Calculated properties

Task: estimate the HSE06-D3(BJ)//r2SCAN+rVV10 result for the reaction Cu(CNCH3)2* + Cl* → Cu vacancy + CuCl(CNCH3)2(g) at a top Cu atom (originally bonded to 3 Cl) on CuCl(110) (1.60 nm² cell) (remark: not checked against measurements; the whole slab distorted, so it may not be the real surface).
Answer: desorption energy (E_des) of the etch product 2.68 eV

Q: What does detailed balance with unit sticking on rev-vdW-DF2 give for Mo((CH3)3CN)2(N(CH3)2)2 adsorbed on Si-terminated Mo5Si3(110) (remark: this method missed its lab check on binding energies; some starts fell apart, so it may be short-lived)?
A: The log₁₀ of the desorption rate coefficient in s⁻¹ at 200 °C is -0.3, the log₁₀ of the desorption rate coefficient in s⁻¹ at 300 °C is 3.7 and the log₁₀ of the desorption rate coefficient in s⁻¹ at 400 °C is 6.4.

Task: estimate the r2SCAN+rVV10 result for a C atom (in C3H9OSi; bonded to 3 H and Si; one of 2 alike) of the adsorbed product of the step O-H* + SiMe3(OMe) → O-SiMe2(OMe)* + CH4 on amorphous SiO₂ with a surface OH density of 4.1 nm⁻² (adsorbate coverage of 0.69 per nm²) (remark: one small patch, and a learned potential made the glass; the surface is metastable, as it has a lower form; the product may have lower forms).
Answer: length of the C–H bond 1.09 Å, length of the C–Si bond 1.84 Å and vertical position with respect to the top non-H surface atom prior to adsorption 1.7 Å

Q: What does r²SCAN give for Zr2TlC (P63/mmc) (r2SCAN structure)?
A: The v_F (Fermi-surface average) is 6.67 ×10⁵ m/s.

Q: What does rev-vdW-DF2 give for RuO(chd) adsorbed on Ru(10-15) (chd: 1,3-cyclohexadiene)?
A: The C–H bond length in the adsorbate is 1.15 Å and the Ru–O bond length in the adsorbate is 2.03 Å.

Q: What does LAK on r2SCAN geometries give for Fd-3m Ge_(1−x)As_x with x = 0.781% (3.4×10²⁰ substitutional As atoms per cm³) (neutral dopants on a regular lattice, r2SCAN cell of the dopant-free crystal, SOC off, L valley used for the CBM) (remark: the same calculation in HSE06 missed its lab check)?
A: The calculated band gap change of the undoped host at the same electron concentration in a jellium background is -0.004 eV.

Q: What does r²SCAN give for Ge-substituted InAs (F-43m, In-site dopant fraction 6.25%, dopant concentration 1.1×10²¹ cm⁻³) (periodically repeated neutral dopants, r2SCAN+rVV10 lattice constants of the pristine host, site symmetry -43m) (remark: not checked against measurements)?
A: The mean bond distance between the germanium atom and its first neighbours is 2.534 Å, the displacement Δr of Ge relative to the host lattice site is 0.00 Å and the mean NN distance d_NN of the replaced atom (undoped host) is 2.634 Å.

Q: What does r2SCAN with half a core hole give for an O atom (neighbours Zn at 1.96 Å (which has 4 O), Zn at 2.05 Å (4 O), In at 2.07 Å (5 O), Zn at 2.36 Å (5 O), Zn at 2.44 Å (5 O)) in non-crystalline In-Zn oxide of metal composition In:Zn = 1:3 (defect-free, melt-quenched sample 2, broadened by 1 eV, energy scale aligned to the experimental peak of ZnO) (remark: such values missed their lab check; a learned potential made the glass)?
A: The leading-edge position of the O K-edge XAS at σ_abs = 0.25 Mb is 531.45 eV, the O K-edge XAS intensity-weighted average energy (IWAE, 528–548 eV) is 538.47 eV, the O K-edge XANES peak energy (peak 1 of 4) is 533.5 eV, the hν at the 2nd of 4 O K-edge absorption maxima is 538.5 eV, the position of the 3rd of 4 oxygen K-edge X-ray absorption peaks is 544.4 eV and the O K-edge XANES peak energy (peak 4 of 4) is 546.0 eV.

Task: estimate the GGA-PBEsol result for the band of the Ge-B stretch of BH2 bonded to two Ge (mixed with the skeletal bend at GeH bonded to B, Ge and two Si; the higher in wavenumber of 2 such; one mode per cell) at the reacting site after the step BH3(g) + H* → BH2* + H2(g) (at a surface Ge atom next to Ge) on hydrogen-terminated Si(001) 2×1 surface (cell area 2.4 nm²) (remark: not checked against measurements; the product may have lower forms; rough, from few k-points).
Answer: integrated IR absorption intensity per cell, summed over both in-plane polarisations 25 km/mol

Task: estimate the HSE06-D3(BJ)//r2SCAN+rVV10 result for the reaction O-H* + Ru(EtCp)(NC4H4) → O-Ru(NC4H4)* + EtCpH (Ru(EtCp)(NC4H4) = (ethylcyclopentadienyl)(pyrrolyl)ruthenium) on OH-terminated amorphous TiO₂ (4.1 OH nm⁻²) (1.46 nm² supercell) (remark: r2SCAN+rVV10 missed its lab check on barriers; one patch of a glass that a learned potential made; the saddle may be that of another motion).
Answer: E_a from the adsorbed state 2.11 eV and transition-state energy referenced to the reactants at infinite separation 0.20 eV

Task: estimate the r²SCAN result for Ir (Fm-3m) (in biaxial tension in (110), equal strains in the plane, free along its normal) (remark: past the first instability in r2SCAN).
Answer: frequency of the softest non-translational phonon mode in a small supercell under 8% biaxial strain (negative values denote imaginary modes) -1.38 THz and frequency of the softest non-translational phonon mode in a small supercell under 12% biaxial strain (negative values denote imaginary modes) -3.11 THz

Task: estimate the B3LYP-D4/C-PCM result for the first transition state in the aqueous oxidation of the Si-Si bond of SiH(OH)-SiH2 in the ring SiH(OH)(SiH2)3 (a cluster model of amorphous silicon) by peracetic acid (3 further explicit waters, etchant at 1 mol/L, multistep oxidation; at this point: Si-O forms and H transfer).
Answer: interatomic distance r(Si-Si) for the bond to the departing group 2.374 Å, unsigned wavenumber of the imaginary mode 525 cm^-1, d(Si–O) of the forming bond 2.156 Å and attack angle relative to the bond to the leaving group 84 deg

Q: What does r2SCAN+rVV10 give for H₂O on (2×2)-reconstructed InP(100) with one H per surface P dimer (not dissociated, surface concentration 0.72E14 cm-2)?
A: The minimum non-bonding separation of adsorbate O from surface In is 3.18 Å and the largest change in O-H bond length on adsorption is 0.005 Å.

Q: What does r2SCAN+rVV10 give for HCOOH adsorbed on non-crystalline Si₃N₄ with 4.3 surface NH₂ and 4.3 surface NH per square nanometer (1.16 nm² supercell) (remark: one patch of a glass that a learned potential made; the slab has a lower form)?
A: The μ_cell(after adsorption) − μ_cell(before adsorption), positive for the positive end outward is -0.36 e Å, the zero-point energy correction to the adsorption energy is 0.04 eV and the harmonic entropy change of adsorption, ΔS_ads(250 °C, 1 bar) is -176 J/(mol K).

Q: What does PBEsol + SOC + Landauer transport give for the Σ57 (227)[1-10] symmetric tilt grain boundary in CsCl-type IrAl (remark: the same calculation in r2SCAN missed its lab check on pure metals' clean boundaries; may not be converged)?
A: The specific resistance is 7.17 fΩ m², the R̄ is 69.1 % and the conductance per area from the Landauer formula is 0.09629 ×10¹⁵ S/m².

Q: What does RPBE//rev-vdW-DF2 give for Mo(HN(CH3)2)(N(CH3)2)3N adsorbed on Mo/N-terminated β-Mo2N(001) (remark: the same calculation in rev-vdW-DF2 missed its lab check; some starts fell apart, so it may be short-lived)?
A: The E_f (vs. Mo(s), CH₄(g), NH₃(g), H₂(g)) is 10.52 eV.

Q: What does ωB97M-V/SMD//B3LYP-D4 with no outer waters give for the ligand substitution [Fe(CN)(H₂O)₅]²⁺ + CN⁻ ⇄ [Fe(CN)₂(H₂O)₄]⁺ + H₂O in aqueous medium (ligand, in any protonation state: cyanide) (remark: this method missed its lab check; the method's mean absolute error on like measurements is 8.1 log units)?
A: The log K for binding at 25 °C is 11.7 and the standard Gibbs energy of reaction (Δ_rG°) at 25 °C is -66.8 kJ mol⁻¹.

Q: What does r²SCAN give for TiN (Fm-3m) (in shear on (001) along [100], other stresses relaxed)?
A: The minimum eigenvalue of the acoustic tensor at 24.5% shear strain is 51.7 GPa.

Task: estimate the CCSD(T)//PBE0-D3(BJ) result for the gas-phase reaction WO(OH)4 → WO(OH)3 + OH (remark: not checked against measurements).
Answer: bond strength as the dissociation enthalpy at T = 298 K 393.4 kJ mol⁻¹

Q: What does r2SCAN-D4/SMD//B3LYP-D4 give for Si-N bond breaking by H2O (aqueous, Si3N4 cluster model Si(NH₂)₃-NHSiH₃) (3 additional explicit water molecules, pure water, associative mechanism) (remark: this method missed its lab check; ωB97M-V's Si-N barriers are far below those from measured etch rates)?
A: The activation free energy at 25 °C (largest rise from the reactants or any earlier minimum) is 64.7 kJ mol⁻¹ and the base-10 logarithm of the per-bond Eyring rate (s⁻¹) in neat water at 25 °C is 1.5.

Q: What does HSE06 on r2SCAN geometries give for the CTB on (111) in cadmium telluride (F4̄3m, cubic) (rotation-type twin, compressed by 3% perpendicular to the fault plane, constant-stress enthalpy including the work term, boundary-to-boundary separation 36 Å) (remark: not checked against measurements)?
A: The calculated bandgap of the fault-free crystal is 1.503 eV.

Q: What does r2SCAN+rVV10 on r2SCAN geometries give for Zn interstitial in a-Si₄O₅N₂ (defect charge +2, E_F at mid-gap, mean over cells (lowest-energy site in each)) (remark: not checked against measurements; a learned potential made the glass)?
A: The solution energy referenced to bulk Zn is 2.14 eV and the solution energy referenced to the isolated Zn atom is 0.45 eV.

Q: What does RPBE on r2SCAN+rVV10 geometries give for one In atom on free-standing monolayer 1T-TiS2 with one S vacancy in the upper face (remark: the same calculation in r2SCAN+rVV10 missed its lab check)?
A: The depth of the deepest binding site below the free-atom energy (positive if bound) is 2.32 eV, the E_TS − E_free atom for penetration through the sheet is 0.57 eV, the energy at the global minimum site vs. adatom on the pristine sheet is 0.06 eV and the energy of the penetration transition state referenced to the adatom on the pristine sheet is 2.95 eV.

Q: What does scalar-relativistic CCSD(T) give for an isolated pair of neutral Ge and Cs atoms (lowest electronic state found, head-on collision, by centre-of-mass energy) (remark: not checked against measurements)?
A: The r_min at 1 eV is 2.360 Å, the r_min at 3 eV is 2.122 Å, the r_min at 10 eV is 1.812 Å, the r_min at 30 eV is 1.512 Å, the r_min at 100 eV is 1.182 Å and the r_min at 300 eV is 0.913 Å.